AgHS (space group C2/m), neutral H interstitial, 24-atom cell; r2SCAN meta-GGA; theoretical widest band gap in the vicinity of the Fermi level 0.762 eV; theoretical E_gap (HOMO-LUMO) 0.000 eV
CsBr2 (space group I4/mmm); HISS+SOC; theoretical direct band gap 3.544 eV
Pt4Fe (space group I4/m); HSE06 hybrid DFT; net spin moment 1.06 μB/atom
HgCuSI (space group Pna2_1), neutral Cu-on-S antisite (CuS), 32-atom cell; DD-RSH-CAM; theoretical E_gap (HOMO-LUMO) 0.661 eV; net spin magnetization integrated over the cell 1 μ_B; largest atomic spin magnetic moment 0.131 μ_B
Pt5Fe4 (space group I4/mmm); EAM (force field); bulk modulus B0 220 GPa
In2Cu3 (space group P-3m1), (0001) surface, 10.8 Å film; vdW-DF3-opt1; work function 4.30 eV
TiTaSi (space group P4/mbm); GGA-PBEsol; cell volume per atom 15.4 Å3/atom
WVTi (space group P4/nmm), (100) surface, 9.3 Å film; DFT-LDA (remark: doubtful: it includes the strain energy of another functional's geometry); specific surface energy 2.97 J/m²
Ti5NbO12 (space group C2/m); r2SCAN meta-GGA; mean density of states in a window of roughly ±0.4 eV centred on EF 0.454 states/eV per atom
BaSn4Sb2 (space group R-3m); optB86b-vdW (remark: doubtful); mean density of states in a window of roughly ±0.4 eV centred on EF 0.547 states/eV per atom
Al3AuNi4 (space group P4/mmm); r2SCAN meta-GGA; mean density of states in a window of roughly ±0.4 eV centred on EF 0.466 states/eV per atom
Sn2BaGe2 (space group I4/mmm); HSEsol; theoretical Eg 0.00 eV
Al5CuTi (space group R3m), neutral O interstitial (O_i), 28-atom cell; r2SCAN meta-GGA; largest displacement of a host atom 0.071 Å
Ga2Ni4ZrSc (space group Amm2); r2SCAN meta-GGA; mean density of states in a window of roughly ±0.4 eV centred on EF 0.601 states/eV per atom
Ga4CaSrO8 (space group Imm2); DD-RSH-CAM; theoretical widest band gap in the vicinity of the Fermi level 6.691 eV; theoretical E_gap (HOMO-LUMO) 6.691 eV
Mo2Y2Ge2C, thin film exposing the (100) face, about 9 Å thick (on the ordered crystal's own axes); GGA-PBEsol; work function 3.58 eV
GaTi3C (space group Cmmm), neutral C-site vacancy (VC), 30-atom cell, from the pure elements; HSE06 hybrid DFT (remark: doubtful: it includes the strain energy of another functional's geometry); defect formation energy 2.78 eV
Cu5Ni3Pt2 (space group P-6m2); EAM (force field); Voigt–Reuss–Hill shear modulus 45.74 GPa; Young's modulus E in the Hill approximation 124.1 GPa; C11 229.4 GPa; C12 138.1 GPa; C13 85.81 GPa; C33 226.1 GPa
Al2In3As4Sb (space group Imm2), (010) surface, 4.3 Å film; GGA-PBEsol; ionization potential 4.81 eV
CaSi2O5 (space group P-1), B on the Si site (BSi) (site 2 of 5), 1 in 8; HISS (remark: doubtful); theoretical widest band gap in the vicinity of the Fermi level 4.192 eV
stannite-type CdCu2SiTe4, Br on the Te site (BrTe), 1 in 16; GGA-PBEsol; theoretical E_gap (HOMO-LUMO) 0.000 eV
Ca4Al6O13 (space group I-43m), Ag substituting for Ca, 1 in 8; DD-RSH-CAM; theoretical widest band gap in the vicinity of the Fermi level 3.749 eV; theoretical E_gap (HOMO-LUMO) 2.883 eV; net spin magnetization integrated over the cell 1 μ_B; largest atomic spin magnetic moment 0.556 μ_B
cubic spinel V2MgO4, Hf on the Mg site (Hf_Mg), 1 in 4; GGA-PBEsol (remark: not the ground state); mean density of states in a window of roughly ±0.4 eV centred on EF 0.584 states/eV per atom; degree of spin polarisation around EF 66.79 %; net spin magnetization integrated over the cell 16.93 μ_B; largest atomic spin magnetic moment 1.952 μ_B
Pb2SrF6 (space group Immm); r2SCAN meta-GGA; cell volume per atom 16.9 Å3/atom
SnSc4C2Sb (space group P-6m2), neutral Sb-site vacancy (VSb), 32-atom cell, from the pure elements; GGA-PBEsol; defect formation energy 1.75 eV
Nb6Mn5Ru (space group Immm), (001) surface, 6.5 Å film; HISS; net spin moment 0.66 μB/atom
SnIn3 (space group Pm-3m), (111) surface, 13.6 Å film; r2SCAN meta-GGA; work function 3.98 eV
pyrite PtN2, Ni on the N site (NiN), 1 in 16; PET-OMat-S (machine-learned potential); substitutional energy 3.36 eV
Al6GaYN8 (space group P-42m); r2SCAN meta-GGA; lattice parameter a 4.504 Å; lattice constant c 8.978 Å
Nb2TaO6 (space group P4_2/mnm), (001) surface, 4.4 Å film; PBEsol+DMFT; maximum dynamically screened moment of a d shell in the paramagnetic state 0.260 μ_B; maximum short-time (τ = 0) d-shell moment 1.438 μ_B; quasiparticle mass renormalisation 1.344
Sc4RuAg3 (space group P4/mmm); SOGGA; mean density of states in a window of roughly ±0.2 eV centred on EF 0.776 states/eV per atom
Pt3Nb2 (space group Fmmm); WC; mean density of states in a window of roughly ±0.4 eV centred on EF 0.632 states/eV per atom